Simulation summary

With r2SCAN+rVV10, we obtain for glassy TiTeOx (Ti:Te = 51:49) (remark: a learned potential made the glass; this method failed its lab check; its conductivities tend to be low) an Allen-Feldman thermal conductivity at room temperature of 0.718 W/(m K) and a thermal diffusivity α at room temperature of 0.316 mm²/s.
Calculations on glassy As–Te–Se (16 at.% As, 6 at.% Te and 78 at.% Se) with r2SCAN+rVV10 (remark: a learned potential made the glass; this method failed its lab check; its conductivities tend to be low) yield an Allen-Feldman thermal conductivity at room temperature of 0.134 W/(m K) and a thermal diffusivity α at room temperature of 0.103 mm²/s.